Computed values

crystal; case; functional; remark; ⁷¹Ga quadrupole coupling constant (C_Q) [MHz]
low-density amorphous InGaZnO₄ (5.24 g/cm³); Ga atom (bonded to 4 O at 1.82 to 1.88 Å) (the lower in coupling of 2 such), no defects, quench #3; HSE06 on r²SCAN geometries; "such values missed their lab check; a learned potential made the glass"; 14.9